Simulation summary

compound & space group & case & method & remark & result \\
\hline
In₇P₂As₄Sb & P1, No. 1 & neutral As-on-P antisite defect (site 2 of 2), 42 atoms/cell & HSE06 hybrid DFT & - & calculated gap between the highest occupied and lowest unoccupied levels 0.000 eV \\
HfPt₄S₂Se₈ & P-3m1, No. 164 & neutral Se vacancy defect (site 4 of 4), 45 atoms/cell & GFN1-xTB (tight binding) & - & calculated gap between the highest occupied and lowest unoccupied levels 0.000 eV \\
Zr2Sn2S5Se3 & P3m1 & P substituting for S (site 4 of 5), 1 in 20 & PBE0 & - & calculated gap between the highest occupied and lowest unoccupied levels 1.022 eV; net magnetic moment of the simulation cell (spin only) 1 μ_B; maximum local spin moment 0.438 μ_B \\
Ga3Al2N2As3 & Cm & Hg substituting for Al (next to 2 N), 1 in 8 & HSE06 hybrid DFT & - & calculated gap between the highest occupied and lowest unoccupied levels 0.000 eV \\
Cu₂CdGeSTe₃ & Cm, No. 8 & P on the Te site (site 1 of 2), 1 in every 12 substituted & optB88-vdW & - & calculated gap between the highest occupied and lowest unoccupied levels 0.000 eV \\
NiTaO₄ & I4₁md, No. 109 & neutral O vacancy defect (next to 2 Ni and 1 Ta), 36 atoms/cell & HISS & doubtful: the run may have ended in a false, metastable or unconverged electronic or spin state & calculated gap between the highest occupied and lowest unoccupied levels 0.000 eV \\
Hg₃ZnTe₄ & R3m, No. 160 & In on the Hg site (site 3 of 3), 1 in every 12 substituted & rev-vdW-DF2 & - & calculated gap between the highest occupied and lowest unoccupied levels 0.000 eV \\
W₃MoS₅Te₃ & Pm, No. 6 & neutral S vacancy defect (site 2 of 5), 24 atoms/cell & DFT-LDA & - & calculated gap between the highest occupied and lowest unoccupied levels 0.000 eV \\